First-principles data

Compound  Case  Functional  Remark  E_b(H) referenced to H interstitial 6.3 Å inside a-In3GaZn2O8, bound > 0, E_F = E_V of a-In3GaZn2O8 [eV]  E_b(H) referenced to H interstitial 6.3 Å inside a-In3GaZn2O8, bound > 0, E_F = midgap of a-In3GaZn2O8 [eV]
N on O's site with added H near the interface of amorphous HfO2 on amorphous In3GaZn2O8  2.6 Å into the amorphous In3GaZn2O8 from interface 1  HSE06  one site in one model; includes a wider rearrangement of the stack; its depth differs with its charge; the passivant doesn't stay bonded at the defect; a nearby site is lower; a lower state of another sort isn't counted; not checked against measurements  -1.01  -0.94